| crystal | symmetry | method | result |
|---|---|---|---|
| Cs3Ca2HgF9 | P-3m1, no. 164 | r²SCAN | 5p orbital population per Cs atom (occupied states) 5.9; centre of gravity of the occupied Cs 5p states with respect to the top of the valence band -5.18 eV; 5d orbital population per Hg atom (occupied states) 9.9; centre of gravity of the occupied Hg 5d states with respect to the top of the valence band -3.37 eV; 2p orbital population per F atom (occupied states) 5.8; centre of gravity of the occupied F 2p states with respect to the top of the valence band -1.49 eV |
| Zn3Mn2Ta6O20 | P1, no. 1 | r2SCAN+U | 3d orbital population per Zn atom (occupied states) 9.9; centre of gravity of the occupied Zn 3d states with respect to the top of the valence band -5.48 eV; 3d orbital population per Mn atom (occupied states) 5.1; centre of gravity of the occupied Mn 3d states with respect to the top of the valence band -2.31 eV; 5d orbital population per Ta atom (occupied states) 2.3; centre of gravity of the occupied Ta 5d states with respect to the top of the valence band -5.15 eV |
| Tb3Os | Pnma, no. 62 | r²SCAN | 5d orbital population per Tb atom (occupied states) 2.1; barycentre of the filled part of the Tb 5d band referenced to the Fermi energy -1.80 eV; 5d orbital population per Os atom (occupied states) 7.2; barycentre of the filled part of the Os 5d band referenced to the Fermi energy -2.14 eV |
| C17H12MnNO4 | P-1, no. 2 | r2SCAN+rVV10 | 2p orbital population per C atom (occupied states) 2.7; centre of gravity of the occupied C 2p states with respect to the top of the valence band -5.15 eV; 2p orbital population per O atom (occupied states) 4.5; centre of gravity of the occupied O 2p states with respect to the top of the valence band -5.94 eV |
| Pd5In2Ga | Pbam, no. 55 | r²SCAN | 4d orbital population per Pd atom (occupied states) 9.3; barycentre of the filled part of the Pd 4d band referenced to the Fermi energy -3.18 eV; 5s orbital population per In atom (occupied states) 1.1; barycentre of the filled part of the In 5s band referenced to the Fermi energy -6.40 eV; 5p orbital population per In atom (occupied states) 2.0; barycentre of the filled part of the In 5p band referenced to the Fermi energy -3.91 eV |
| Ti3Nb2Si4 | P21/c, no. 14 | r²SCAN | 3d orbital population per Ti atom (occupied states) 3.1; barycentre of the filled part of the Ti 3d band referenced to the Fermi energy -2.04 eV; 4d orbital population per Nb atom (occupied states) 4.4; barycentre of the filled part of the Nb 4d band referenced to the Fermi energy -2.60 eV; 3p orbital population per Si atom (occupied states) 2.9; barycentre of the filled part of the Si 3p band referenced to the Fermi energy -3.64 eV |
| AgMnF4·4H2O | P21/m, no. 11 | r2SCAN+U+rVV10 | 4d orbital population per Ag atom (occupied states) 9.9; centre of gravity of the occupied Ag 4d states with respect to the top of the valence band -1.27 eV; 3d orbital population per Mn atom (occupied states) 4.8; centre of gravity of the occupied Mn 3d states with respect to the top of the valence band -4.96 eV; 2p orbital population per O atom (occupied states) 5.0; centre of gravity of the occupied O 2p states with respect to the top of the valence band -5.90 eV |
| La3Mg7Al4 | C2/m, no. 12 | r²SCAN | 5d orbital population per La atom (occupied states) 2.5; barycentre of the filled part of the La 5d band referenced to the Fermi energy -1.53 eV; 4f orbital population per La atom (occupied states) 0.1; barycentre of the filled part of the La 4f band referenced to the Fermi energy -1.05 eV; 3p orbital population per Al atom (occupied states) 3.1; barycentre of the filled part of the Al 3p band referenced to the Fermi energy -1.64 eV |
| Pd12PtSn3 | P4/mmm, no. 123 | r²SCAN | 5p orbital population per Sn atom (occupied states) 2.4; barycentre of the filled part of the Sn 5p band referenced to the Fermi energy -4.32 eV |
| La4YTe5 | I4/mmm, no. 139 | r2SCAN+rVV10 | 5d orbital population per La atom (occupied states) 2.2; 4f orbital population per La atom (occupied states) 0.2; barycentre of the filled part of the La 4f band referenced to the Fermi energy -1.94 eV; 4d orbital population per Y atom (occupied states) 2.1; 5s orbital population per Te atom (occupied states) 1.6; barycentre of the filled part of the Te 5s band referenced to the Fermi energy -12.37 eV |
| Zr3NiPd3As4 | Pm, no. 6 | r²SCAN | 4s orbital population per As atom (occupied states) 1.6; barycentre of the filled part of the As 4s band referenced to the Fermi energy -12.02 eV; 4p orbital population per As atom (occupied states) 3.7; barycentre of the filled part of the As 4p band referenced to the Fermi energy -4.11 eV |
| Na5AlO4 | Pmmn, no. 59 | r²SCAN | 3p orbital population per Al atom (occupied states) 0.8; centre of gravity of the occupied Al 3p states with respect to the top of the valence band -2.04 eV; 2p orbital population per O atom (occupied states) 5.3; centre of gravity of the occupied O 2p states with respect to the top of the valence band -1.06 eV |
| La8Pd5Au | I-4, no. 82 | r²SCAN | 5d orbital population per La atom (occupied states) 2.1; barycentre of the filled part of the La 5d band referenced to the Fermi energy -1.94 eV; 4f orbital population per La atom (occupied states) 0.2; barycentre of the filled part of the La 4f band referenced to the Fermi energy -2.03 eV; 4d orbital population per Pd atom (occupied states) 9.2; barycentre of the filled part of the Pd 4d band referenced to the Fermi energy -3.62 eV |
| Y4Zn3Sn | R-3m, no. 166 | r²SCAN | 4d orbital population per Y atom (occupied states) 2.4; barycentre of the filled part of the Y 4d band referenced to the Fermi energy -1.81 eV; 3d orbital population per Zn atom (occupied states) 9.9; barycentre of the filled part of the Zn 3d band referenced to the Fermi energy -7.22 eV; 5s orbital population per Sn atom (occupied states) 1.4; barycentre of the filled part of the Sn 5s band referenced to the Fermi energy -7.80 eV |
| La2PdAl4Ge2 | I4/mmm | r²SCAN | 5d orbital population per La atom (occupied states) 2.4; barycentre of the filled part of the La 5d band referenced to the Fermi energy -2.33 eV; 4f orbital population per La atom (occupied states) 0.2; barycentre of the filled part of the La 4f band referenced to the Fermi energy -1.78 eV; 4d orbital population per Pd atom (occupied states) 9.3; barycentre of the filled part of the Pd 4d band referenced to the Fermi energy -4.91 eV |
| NaB3H8 | Pmn21, no. 31 | r2SCAN+rVV10 | 2p orbital population per B atom (occupied states) 2.6; centre of gravity of the occupied B 2p states with respect to the top of the valence band -2.28 eV; 1s orbital population per H atom (occupied states) 0.9; centre of gravity of the occupied H 1s states with respect to the top of the valence band -3.01 eV |
| TaMnCoIr | Pmmm | r²SCAN | 5d orbital population per Ta atom (occupied states) 4.1; barycentre of the filled part of the Ta 5d band referenced to the Fermi energy -3.65 eV; 3d orbital population per Mn atom (occupied states) 5.5; barycentre of the filled part of the Mn 3d band referenced to the Fermi energy -3.18 eV; 3d orbital population per Co atom (occupied states) 7.8; barycentre of the filled part of the Co 3d band referenced to the Fermi energy -2.75 eV |
| Na2AgYF6 | P21/c, no. 14 | r²SCAN | 4d orbital population per Ag atom (occupied states) 9.9; centre of gravity of the occupied Ag 4d states with respect to the top of the valence band -0.97 eV; 4d orbital population per Y atom (occupied states) 1.0; centre of gravity of the occupied Y 4d states with respect to the top of the valence band -4.16 eV; 2p orbital population per F atom (occupied states) 5.7; centre of gravity of the occupied F 2p states with respect to the top of the valence band -3.55 eV |
| Gd2SnS5 | Pbam | r²SCAN | 5d orbital population per Gd atom (occupied states) 1.8; 4f orbital population per Gd atom (occupied states) 7.1; centre of gravity of the occupied Gd 4f states with respect to the top of the valence band -4.85 eV; 5s orbital population per Sn atom (occupied states) 1.2; centre of gravity of the occupied Sn 5s states with respect to the top of the valence band -8.18 eV; 5p orbital population per Sn atom (occupied states) 1.9 |
| ordered Mg0.8Zn0.2Pd | P4/mmm, no. 123 | r²SCAN | 4d orbital population per Pd atom (occupied states) 9.6; barycentre of the filled part of the Pd 4d band referenced to the Fermi energy -3.32 eV; 3d orbital population per Zn atom (occupied states) 10; barycentre of the filled part of the Zn 3d band referenced to the Fermi energy -7.45 eV |
| ordered LaRh2In0.5Ga1.5 | P-4m2, no. 115 | r²SCAN | 4p orbital population per Ga atom (occupied states) 2.0; barycentre of the filled part of the Ga 4p band referenced to the Fermi energy -2.83 eV |
| (NH3OH)Cl | P21/c | r2SCAN+rVV10 | 2p orbital population per N atom (occupied states) 3.5; centre of gravity of the occupied N 2p states with respect to the top of the valence band -7.76 eV; 1s orbital population per H atom (occupied states) 0.4; centre of gravity of the occupied H 1s states with respect to the top of the valence band -6.94 eV; 3p orbital population per Cl atom (occupied states) 5.7; centre of gravity of the occupied Cl 3p states with respect to the top of the valence band -0.68 eV |
| CaCuZn2 | Cmcm, no. 63 | r²SCAN | 3d orbital population per Cu atom (occupied states) 9.8; barycentre of the filled part of the Cu 3d band referenced to the Fermi energy -3.35 eV; 3d orbital population per Zn atom (occupied states) 10; barycentre of the filled part of the Zn 3d band referenced to the Fermi energy -7.37 eV |
| RbCaMn2I8 | P-3, no. 147 | r2SCAN+U+rVV10 | 4p orbital population per Rb atom (occupied states) 6.0; barycentre of the filled part of the Rb 4p band referenced to the Fermi energy -10.45 eV; 3d orbital population per Mn atom (occupied states) 5.3; barycentre of the filled part of the Mn 3d band referenced to the Fermi energy -3.66 eV; 5p orbital population per I atom (occupied states) 5.5; barycentre of the filled part of the I 5p band referenced to the Fermi energy -1.46 eV |
| LaCo4Ga | P6/mmm | r²SCAN | 4s orbital population per Ga atom (occupied states) 1.3; barycentre of the filled part of the Ga 4s band referenced to the Fermi energy -7.07 eV; 4p orbital population per Ga atom (occupied states) 2.6; barycentre of the filled part of the Ga 4p band referenced to the Fermi energy -3.13 eV |
| ZnSeO3·H2O | P21/c, no. 14 | r2SCAN+rVV10 | 3d orbital population per Zn atom (occupied states) 9.9; centre of gravity of the occupied Zn 3d states with respect to the top of the valence band -4.09 eV; 1s orbital population per H atom (occupied states) 0.4; centre of gravity of the occupied H 1s states with respect to the top of the valence band -7.28 eV; 4p orbital population per Se atom (occupied states) 2.1; centre of gravity of the occupied Se 4p states with respect to the top of the valence band -4.74 eV |
| Ti2Co3Ge | P63/mmc, no. 194 | r²SCAN | 4p orbital population per Ge atom (occupied states) 3.3; barycentre of the filled part of the Ge 4p band referenced to the Fermi energy -4.31 eV |
| Ag7Te | Fm-3m, no. 225 | r²SCAN | 4d orbital population per Ag atom (occupied states) 9.9; barycentre of the filled part of the Ag 4d band referenced to the Fermi energy -4.95 eV; 5s orbital population per Te atom (occupied states) 1.9; barycentre of the filled part of the Te 5s band referenced to the Fermi energy -12.08 eV; 5p orbital population per Te atom (occupied states) 4.4; barycentre of the filled part of the Te 5p band referenced to the Fermi energy -4.51 eV |
| BaIn2Ge2 | Pnma, no. 62 | r²SCAN | 5p orbital population per Ba atom (occupied states) 6.0; barycentre of the filled part of the Ba 5p band referenced to the Fermi energy -14.66 eV; 5s orbital population per In atom (occupied states) 1.1; barycentre of the filled part of the In 5s band referenced to the Fermi energy -6.34 eV; 5p orbital population per In atom (occupied states) 2.0; barycentre of the filled part of the In 5p band referenced to the Fermi energy -4.05 eV |
| Co2CuAl3 | P4/mmm, no. 123 | r²SCAN | 3d orbital population per Co atom (occupied states) 8.1; barycentre of the filled part of the Co 3d band referenced to the Fermi energy -2.05 eV; 3d orbital population per Cu atom (occupied states) 9.7; barycentre of the filled part of the Cu 3d band referenced to the Fermi energy -4.12 eV; 3p orbital population per Al atom (occupied states) 2.4; barycentre of the filled part of the Al 3p band referenced to the Fermi energy -4.47 eV |
| LaPtIn2 | Cmcm | r²SCAN | 5d orbital population per La atom (occupied states) 2.1; barycentre of the filled part of the La 5d band referenced to the Fermi energy -2.43 eV; 4f orbital population per La atom (occupied states) 0.2; barycentre of the filled part of the La 4f band referenced to the Fermi energy -1.85 eV; 5d orbital population per Pt atom (occupied states) 8.9; barycentre of the filled part of the Pt 5d band referenced to the Fermi energy -3.32 eV |
| ordered Hf0.75Zr0.25Nb2 | R3m, no. 160 | r²SCAN | 5d orbital population per Hf atom (occupied states) 2.7; barycentre of the filled part of the Hf 5d band referenced to the Fermi energy -1.10 eV; 4d orbital population per Zr atom (occupied states) 2.9; barycentre of the filled part of the Zr 4d band referenced to the Fermi energy -1.03 eV; 4d orbital population per Nb atom (occupied states) 4.4; barycentre of the filled part of the Nb 4d band referenced to the Fermi energy -1.46 eV |